Simulation summary

Calculations on monoclinic (P21/c) ZrO2 with Sm on 18.8% of the cation sites and compensating vacancies on 4.69% of the O sites (stress-free, one quasi-random Zr26Sm6O61 cell) with HSE06 on r2SCAN+rVV10 geometries (remark: not checked against measurements; 4f levels left out) yield a calculated band gap (counting any defect levels) of 5.21 eV.
With ωB97X-D3(BJ), we obtain for gaseous BMe2(NCO)⁻ (doublet, anion of: (isocyanato)dimethylborane) (remark: the ion is at best metastable) a B-C distance (center to ligand) of 1.611 Å, a B-N distance of 1.383 Å, a C-B-C angle of 117 degrees, a smallest C-B-N angle of 120 degrees and a largest C-B-N angle of 123 degrees.
With PBEsol + Landauer transport, we obtain for the (31-41) twin boundary in hcp Re (remark: the same calculation in r2SCAN missed its lab check) a specific resistance of 1.70 fΩ m², a mean electron reflection probability of 66.3 % and a Landauer conductance per area of 0.3897 ×10¹⁵ S/m².
Calculations on interstitial Al in o-HfO2 in #29 with HSE06 hybrid DFT yield a distance from the Al atom to its nearest neighbour, O (charge +3) of 1.81 Å, a distance from the Al atom to its nearest neighbour, O (charge +1) of 1.79 Å and a distance from the Al atom to its nearest neighbour, O (charge -1) of 1.83 Å.